When the band of the antisymmetric Hf-N stretch of N bonded to two C and Hf (mixed with the N-C stretch of CH2 bonded to C and N; one mode per cell) at the reacting site after the step Ge-H* + Hf(NEtMe)4 → Ge-Hf(NEtMe)3* + HNEtMe on Ge(100)-(2×1) with the dangling bond of each dimer atom saturated by H (lateral cell size 1.3 nm²) is calculated with r²SCAN+rVV10 (remark: the product may have lower forms), the harmonic vibrational frequency is 517 cm⁻¹ and the harmonic frequency with H replaced by D is 465 cm⁻¹. We ran r²SCAN+rVV10 on the reaction Zn-O-H* + Sn(NMe2)4 → Zn-O-Sn(NMe2)3* + HNMe2 (next cycle's ligand exchange; following O-H* + ZnMe2 → O-ZnMe* + CH4 and then O-ZnMe* + H2O → O-Zn(OH)* + CH4; the grafted Zn is bonded to one O and one OH of the surface) on α-cristobalite SiO₂(101) at a hydroxyl coverage of 4.9 nm⁻² (one OH per silanol Si) (periodic cell with a 1.63 nm² cross section) and found that its highest occupied level of the slab relative to the vacuum level after the reaction and removal of any gaseous product is -4.96 eV, its energy of the slab's lowest unoccupied state relative to the vacuum level after reaction and removal of any gas-phase product is -1.47 eV and its shift in the cell's dipole toward the vacuum after the step and purge of any gaseous product, referenced to the pre-step surface is 0.95 e Å. When gaseous Ga(SiH3)3 (name: tris(silyl)gallium) is calculated with G0W0@ωB97X-D3(BJ)//ωB97X-D3(BJ) (remark: not checked against measurements), the binding energy of occupied level 2, counted from the highest, with levels of like energy grouped is 12.5 eV, the binding energy of occupied level 3, counted from the highest, with levels of like energy grouped is 13.7 eV, the binding energy of occupied level 4, counted from the highest, with levels of like energy grouped is 17.6 eV, the binding energy of occupied level 5, counted from the highest, with levels of like energy grouped is 18.2 eV and the binding energy of occupied level 6, counted from the highest, with levels of like energy grouped is 26.0 eV. We ran r²SCAN on PBEsol geometries on Rh randomly substituted for Ni in NiSi (Pnma) (3.1 defects per 100 lattice sites, i.e. 6% of the Ni sublattice) and found that its estimated relative weight of Ni states in the Fermi-level PDOS is 77 %, its estimated relative weight of Si states in the Fermi-level PDOS is 19 % and its estimated relative weight of Rh states in the Fermi-level PDOS is 5 %. We ran r²SCAN+rVV10//rev-vdW-DF2 on CH_ads + O_ads → OH_ads + C_ads on the (100) surface of rhodium (remark: not checked against measurements) and found that its surface reaction energy ΔE, each adsorbate in its own cell is -0.28 eV. When Iᵢ in AlNi₃ (Pm-3m) (host Al forced off its site and replaced there by I, exposed to 1 bar I2 gas, compound formation suppressed) is calculated with r²SCAN (remark: not checked against measurements; run without spin, though r2SCAN would give the crystal moments; the lowest interstitial has a host atom off its site, which may take a high barrier to reach; in the undisturbed crystal it would dissolve less, bind to vacancies much more strongly and perhaps move faster; the small cell strains the interstitial, raising its energy), the log₁₀ c_eq (dissolved I atoms per host atom, T = 100 °C) is -91.9, the log₁₀ c_eq (dissolved I atoms per host atom, T = 400 °C) is -52.5 and the log₁₀ c_eq (dissolved I atoms per host atom, T = 800 °C) is -34.2. When the gas-phase oxidative addition MoBr4 + H2O → MoH(OH)Br4 is calculated with transition-state theory with Eckart tunneling on r²SCAN-D4//ωB97X-D3(BJ) (remark: the same calculation in ωB97M-V missed its lab check on rates; a lower saddle may exist; needs a change of spin, so may be far slower; another path, which needs no crossing of spins, may set the rate; may be far slower at low pressure), the log₁₀ k_∞ at 100 °C (singlet PES, k_∞ in cm³ molec⁻¹ s⁻¹) is -38.1, the log₁₀ k_∞ at 200 °C (singlet PES, k_∞ in cm³ molec⁻¹ s⁻¹) is -32.8, the log₁₀ k_∞ at 300 °C (singlet PES, k_∞ in cm³ molec⁻¹ s⁻¹) is -29.4 and the log₁₀ k_∞ at 400 °C (singlet PES, k_∞ in cm³ molec⁻¹ s⁻¹) is -26.9. We ran HSE06-D3(BJ)//r²SCAN+rVV10 on the reaction Ni* + 2 Cl* + 2 NH3(g) → Ni vacancy + Ni(NH2)2(g) + 2 HCl(g) at a top Ni atom (originally bonded to 5 Cl) on (10-14) surface of NiCl₂ (lateral cell area of 1.44 nm²) (remark: r2SCAN+rVV10 missed its lab check on which materials etch; another spin state is close in energy) and found that its overall reaction energy per atom removed is 5.43 eV.